Calculated properties

compound & symmetry & case & theory & remark & energy of formation [eV/atom] \\
\hline
Sc5InN6 & C2/m & - & DFT (PBE) & doubtful: it includes the strain energy of another functional's geometry & -1.53 \\
Lu2FeGa3 & P63/mmc & - & DFT (PBE) & - & -0.50 \\
Co$_4$SiGe$_3$ & Pm, #6 & - & rSCAN & doubtful: it includes the strain energy of another functional's geometry & -0.16 \\
CsAuO & Cmcm, #63 & - & DFT (PBE) & doubtful: it includes the strain energy of another functional's geometry & -0.81 \\
Ge$_2$V$_2$Te$_5$ & P$\bar{3}$m1, #164 & P-3m1 order with 0% unlike pairs & DFT (PBEsol) & doubtful: it includes the strain energy of another functional's geometry & -0.03 \\
LaAlSi & I4$_1$md, #109 & - & optB88-vdW & doubtful: it includes the strain energy of another functional's geometry & -0.69 \\
Sc3InAlN5 & C2/m & - & DFT (PBE) & - & -1.25 \\
TaAlB$_4$ & Pmmm, #47 & - & DFT (PBE) & - & -0.30 \\